Simulation summary

amorphous In3GaZn2O8 with an amorphous Al2O3 overlayer, O atom (bonded to 1 H at 0.99 Å, 1 Zn at 2.00 Å and 2 In at 2.17 to 2.18 Å; bonded to the added H; 7.3 Å into the amorphous In3GaZn2O8 from the interface) at interstitial H (charge +1; 6.8 Å into the amorphous In3GaZn2O8 from the interface) in a stack; PBEsol ΔSCF on HSE06 geometries (remark: atoms' shifts narrowly missed their lab check; one small model of the interface); O 1s core-level shift with respect to the mean binding energy in the interior of a-In3GaZn2O8 without the defect 1.33 eV; O 1s initial-state shift with respect to the average binding energy in the interior of the amorphous In3GaZn2O8 without the defect 0.62 eV; total minus initial-state O 1s BE shift, both measured from the mean line inside the amorphous In3GaZn2O8 with the defect absent 0.71 eV
monoclinic HfO2(010) film with Mo(110) top and bottom electrodes and 5.6 × 10¹⁴ cm⁻² of extra oxygen, O atom (bonded to 2 Hf at 2.00 to 2.07 Å and 1 Mo at 2.20 Å; 2.8 Å from the defect's centre; 2.0 Å into the monoclinic HfO2(010) from the electrode's outer plane) at Si on Mo's site (0.4 Å into the electrode from the electrode's outer plane) in a stack; r2SCAN ΔSCF (remark: atoms' shifts narrowly missed their lab check; one small model of the interface; includes a wider rearrangement of the stack; the shift's zero is unsure by a few tenths of an eV); ΔEB(O 1s) with respect to the mean EB 3 to 5.5 Å from the metal in monoclinic HfO2(010) without the defect -0.97 eV
indium zinc oxide (amorphous, 1 In per 2 Zn), O atom (of a hydroxyl; neighbours Zn at 1.93 Å (which has 4 O), Zn at 2.00 Å (5 O); H at 0.962 Å; 0.96 Å from the defect) at interstitial H (charge -1; as a hydroxyl; nearest metals Zn at 2.4 Å, Zn at 2.5 Å, In at 2.9 Å, Zn at 3.0 Å and In at 3.1 Å); r2SCAN ΔSCF (remark: a learned potential made the glass; it may ionize in a larger cell; metals trap two of the electrons, and in HSE06 such forms are almost never as stable as charge +1; includes a lasting rearrangement of the glass; without the cell's charged background, about 0.2 eV higher per unit of positive charge); O 1s binding energy relative to the average for oxygen in the defect-free film 1.38 eV
amorphous In-Ga-Zn oxide (In:Ga:Zn = 1:3:6), O atom (neighbours Zn at 1.85 Å (which has 3 O), Zn at 2.03 Å (4 O), Zn at 2.07 Å (4 O), In at 2.18 Å (5 O)), defect-free, quenched sample 8; r2SCAN ΔSCF (remark: not checked against measurements; a learned potential made the glass); O 1s binding energy relative to the average for oxygen in the defect-free film -0.01 eV
gallium zinc oxide (amorphous, 5 Ga per 1 Zn), O atom (neighbours Ga at 1.78 Å (which has 4 O), Zn at 1.95 Å (5 O), Zn at 1.97 Å (4 O); 3.54 Å from the defect) at an O vacancy (charge 0; the missing O was bonded to 3 Ga and 1 Zn; nearest metals Ga at 1.6 Å, Ga at 1.8 Å, Ga at 2.1 Å, Zn at 2.7 Å and Ga at 3.5 Å); r2SCAN ΔSCF (remark: not checked against measurements; a learned potential made the glass); O 1s binding energy relative to the average for oxygen in the defect-free film -0.86 eV
amorphous InGaZnO4 with an amorphous SiO2 overlayer (model #2), O atom (bonded to 1 H at 0.97 Å and 1 Si at 1.58 Å with an angle of 128°; bonded to the added H; 4.2 Å into the amorphous SiO2 from the interface) at an O vacancy with added H (charge +3; 4.6 Å into the amorphous SiO2 from the interface) in a stack; HSE06 ΔSCF (remark: atoms' shifts narrowly missed their lab check; one small model of the interface; includes a wider rearrangement of the stack; atoms move off their sites; the passivant doesn't stay bonded at the defect); XPS binding-energy shift of O 1s from the same atom's defect-free value 1.83 eV
amorphous 3:1:1 indium-gallium-zinc oxide, O atom (neighbours Zn at 1.94 Å (which has 3 O), Zn at 2.10 Å (4 O), In at 2.11 Å (5 O), In at 2.12 Å (5 O); 3.13 Å from the defect) at an O vacancy holding one H (charge +1; as H on metal; the missing O was bonded to 3 In and 1 Zn; nearest metals In at 2.1 Å, In at 2.2 Å, Zn at 2.6 Å, In at 2.7 Å and Zn at 2.9 Å); r2SCAN ΔSCF (remark: not checked against measurements; a learned potential made the glass; without the cell's charged background, about 0.2 eV higher per unit of positive charge); O 1s binding energy relative to the average for oxygen in the defect-free film 0.49 eV
β-Ga2O3 (C2/m), F on O's site next to Sn on Ga's site, charge 0, on the O site with 3 Ga at 1.84 to 1.94 Å and the Ga site with 6 O at 1.94 to 2.07 Å, atom: O with 2 Ga at 1.82 to 1.83 Å and 1 Sn at 2.13 Å, 2.1 Å from the defect; HSE06 ΔSCF on r2SCAN geometries (remark: such values missed their lab check); ΔEB(O 1s) relative to the same site in the perfect lattice -0.49 eV; O 1s core-level binding energy shift relative to the average over O sites in the perfect crystal -0.36 eV
baddeleyite-type HfO2, substitutional strontium on the hafnium site complexed with substitutional sulfur on the oxygen site, charge +2, on the O site with 3 Hf at 2.04 to 2.14 Å, atom: O with 1 S at 1.65 Å, 2 Hf at 2.10 to 2.39 Å and 1 Sr at 2.44 Å, 1.6 Å from the defect; r2SCAN ΔSCF (remark: such values missed their lab check); ΔEB(O 1s) relative to the same site in the perfect lattice 2.36 eV; O 1s core-level binding energy shift relative to the average over O sites in the perfect crystal 2.12 eV; initial-state contribution to the O 1s core-level shift relative to the same site in the perfect crystal 2.41 eV; screening contribution to the O 1s binding-energy shift with respect to the corresponding site in the pristine crystal -0.05 eV
bare Ta(110) surface, O atom (in CH2O; bonded to C, and to 2 Ta of the surface) of the adsorbed product of the step OMe* → H2C=O* + H* (earlier: OMe is adsorbed alone), adsorbed at a surface density of 0.81 × 10¹⁴ per cm²; r2SCAN ΔSCF on r2SCAN+rVV10 geometries (remark: not checked against measurements; the product may have lower forms); core-level O 1s binding-energy shift (relative to O bonded to H and C in gaseous MeOH, after adding the adsorbate-free surface's work function) -2.73 eV; initial-state part of the O 1s shift (relative to O bonded to H and C in gaseous MeOH, after adding the adsorbate-free surface's work function) 2.10 eV; final-state (screening) part of the O 1s shift (relative to O bonded to H and C in gaseous MeOH, after adding the adsorbate-free surface's work function) -4.83 eV
amorphous SiO2 between TiN(001) electrodes with 1.7 more O per nm², O atom (bonded to 1 Si at 1.62 Å and 1 La at 2.20 Å with an angle of 149°; bonded to the added La; 3.7 Å into the amorphous SiO2 from the electrode's outer plane) at La on Si's site (2.9 Å into the amorphous SiO2 from the electrode's outer plane) in a stack; r2SCAN ΔSCF (remark: atoms' shifts narrowly missed their lab check; one small model of the interface; atoms move off their sites); XPS binding-energy shift of O 1s from the same atom's defect-free value -2.07 eV
hydroxylated hexagonal La2O3(0001) (10.0 OH/nm²), O atom (in C3H8AlO2; bonded to C and Al; accepting 2 H bonds from O) of the adsorbed product of the step O-AlMe(OiPr)* + H2O → O-Al(OH)(OiPr)* + CH4 (earlier: AlMe2(OiPr) monomer binds at O-H and loses Me as CH4), adsorbed at a surface density of 0.83 × 10¹⁴ per cm²; r2SCAN ΔSCF on r2SCAN+rVV10 geometries (remark: not checked against measurements; one of several forms of this termination; the surface is metastable, as it has a lower form; the product may have lower forms; a little less sure, as it converged slowly); ΔEB(O 1s) relative to gas-phase Al(CH3)2(OiPr) (O bonded to C and Al) -1.63 eV; final-state (screening) part of the O 1s shift (relative to O bonded to C and Al in gaseous AlMe2(OiPr)) -1.06 eV
amorphous Al2O3 between Mo(110) electrodes with 6.2 more O per nm², O atom (bonded to 3 Al at 1.75 to 1.94 Å; 2.4 Å from the defect's centre; 3.0 Å into the amorphous Al2O3 from the electrode's outer plane) at an O vacancy (1.2 Å outside the electrode's outer plane) in a stack; LAK ΔSCF on r2SCAN geometries (remark: atoms' shifts narrowly missed their lab check; one small model of the interface; the stack has a lower, rebuilt form); XPS binding-energy shift of O 1s from the same atom's defect-free value -0.06 eV
amorphous In-Ga-Zn oxide (In:Ga:Zn = 2:3:1), O atom (neighbours In at 2.08 Å (which has 5 O), In at 2.08 Å (6 O), Zn at 2.15 Å (5 O), In at 2.50 Å (5 O); 3.76 Å from the defect) at an O vacancy (charge 0; the missing O was bonded to 3 In and 1 Ga; nearest metals In at 1.7 Å, In at 2.3 Å, Ga at 2.5 Å, Ga at 2.8 Å and In at 2.8 Å); LAK ΔSCF on r2SCAN geometries (remark: not checked against measurements; a learned potential made the glass); O 1s binding energy relative to the average for oxygen in the defect-free film -0.95 eV
indium zinc oxide (amorphous, 1 In per 3 Zn), O atom (of those within 4 Å) whose 1s level changes most at an O vacancy holding one H (charge -1; with two electrons trapped on metals); LAK ΔSCF on r2SCAN geometries (remark: not checked against measurements; a learned potential made the glass; without the cell's charged background, about 0.2 eV higher per unit of positive charge; most sites may ionize in a larger cell; some sites aren't minima in HSE06; some sites include a lasting rearrangement of the glass; most sites are probably less stable than at charge +1); mean O 1s binding energy of 27 sites minus that of all O atoms in the defect-free film -0.54 eV; ΔBE(O 1s) relative to the O mean in the defect-free film (min of 27 sites) -1.73 eV; O 1s binding energy minus its mean over O atoms in the defect-free film, highest of 27 sites 0.79 eV; O 1s core-level shift (CLS) from the mean O 1s binding energy of the defect-free film, averaged over the 3 sites with 2 In and 2 Zn nearest neighbours -0.40 eV; O 1s core-level shift (CLS) from the mean O 1s binding energy of the defect-free film, averaged over the 6 sites with 1 In and 2 Zn nearest neighbours -1.12 eV; O 1s core-level shift (CLS) from the mean O 1s binding energy of the defect-free film, averaged over the 3 sites with 1 In and 3 Zn nearest neighbours 0.02 eV
GaN with SiO2 films on its polar faces, O atom (bonded to 1 Si at 1.66 Å and 2 Ga at 1.93 to 2.02 Å; 2.9 Å from the defect's centre; 0.6 Å into the amorphous SiO2 from the interface at the Ga face (0001) of GaN) at an N vacancy with added F (charge +2; 1.4 Å into the GaN from the interface at the Ga face (0001) of GaN) in a stack; r2SCAN ΔSCF on HSE06 geometries (remark: atoms' shifts narrowly missed their lab check; one small model of the interface); XPS binding-energy shift of O 1s from the same atom's defect-free value 1.38 eV